Simulation summary

1. amorphous SiO2 with 4.1 OH/nm², tetraisopropoxohafnium adsorbed on a full inhibitor layer of (dimethylamino)trimethylsilane (bound by SiMe3(NMe2) + H* → SiC3H9* + C2H7N; 2.8 per nm²), lateral cell area 1.45 nm², under 10 Pa of gas: transition-state theory on r2SCAN+rVV10 (remark: not checked against measurements; one patch of a glass that a learned potential made; the slab has a lower form; with estimated vibrations) log10 θ_eq of the intact molecule at 250 °C, neglecting reactions -8.9
2. clean W(110), Mo(CO)6 adsorbed on a full inhibitor layer of ethanol (bound by EtOH → C2H5O* + ½ H2; 6.7 per nm²), lateral cell area 1.48 nm², under 10 Pa of gas: transition-state theory on optB88-vdW//r2SCAN+rVV10 (remark: not checked against measurements; it binds more strongly between the inhibitors; with estimated vibrations) log10 θ_eq of the intact molecule at 250 °C, neglecting reactions -8.2
3. clean Ru(0001), tetraisopropoxohafnium adsorbed on a full inhibitor layer of (dimethylamino)trimethylsilane (bound by SiMe3(NMe2) → SiC5H14N* + ½ H2; 1.9 per nm²), lateral cell area 1.57 nm², under 10 Pa of gas: transition-state theory on r2SCAN+rVV10 (remark: not checked against measurements; with estimated vibrations) log10 θ_eq of the intact molecule at 250 °C, neglecting reactions -12.8
4. amorphous Si3N4 with 4.3×10¹⁴ cm⁻² NH2 and 4.3×10¹⁴ cm⁻² NH, W(CO)6 adsorbed, lateral cell area 1.16 nm², under 10 Pa of gas: transition-state theory on HSE06-D3(BJ)//r2SCAN+rVV10 (remark: not checked against measurements; one patch of a glass that a learned potential made; the slab has a lower form) log10 θ_eq of the intact molecule at 250 °C, neglecting reactions -6.9
5. amorphous Al2O3 with 7.2 OH per nm², H2 adsorbed on a full inhibitor layer of iodoethane (bound by EtI + H* → C2H5* + HI; 4.5 per nm²), 1.11 nm² cell, gas at 10 Pa: transition-state theory on ωB97M-V//r2SCAN+rVV10 (remark: r2SCAN+rVV10 missed its lab check on layers' densities and losses; one patch of a glass that a learned potential made; the slab has a lower form) log10 θ_eq of the intact molecule at 250 °C, neglecting reactions -7.4
6. amorphous HfO2 with 6.7 OH per nm², tetrakis(tert-butoxo)hafnium adsorbed on a full inhibitor layer of aniline (bound by aniline + OH* → C6H6N* + H2O; 4.2 per nm²), 1.19 nm² cell, gas at 10 Pa: transition-state theory on rev-vdW-DF2//r2SCAN+rVV10 (remark: not checked against measurements; crowded by its periodic images; one patch of a glass that a learned potential made; with estimated vibrations) log10 θ_eq of the intact molecule at 250 °C, neglecting reactions -9.4